Within r2SCAN+rVV10, Cs₂CuMnSe₄ (Fddd, #70) is found to have a density of electronic states at εF of 0.076 per eV per atom.
Fe2RhPt (Cmmm) was studied in r²SCAN, where its density of electronic states at εF equals 0.54 per eV per atom.
Within r²SCAN, Y₂ScCu₆ (P6/mmm, #191) is found to have a density of electronic states at εF of 0.61 per eV per atom.
Mn₂₁Si₂C₆ (R3, #146) was studied in r²SCAN, where its density of electronic states at εF equals 0.52 per eV per atom.
Ca₃Pt₃In (Cmcm, #63) was studied in r²SCAN, where its density of electronic states at εF equals 0.36 per eV per atom.
Zr3Mn2Ni (P4/mmm) was studied in r²SCAN, where its density of electronic states at εF equals 0.61 per eV per atom.
Within r²SCAN, Zr₂TiAg₂ (Cmmm, #65) is found to have a density of electronic states at εF of 0.56 per eV per atom.
Within r²SCAN, La5In3S (P-1) is found to have a density of electronic states at εF of 0.83 per eV per atom.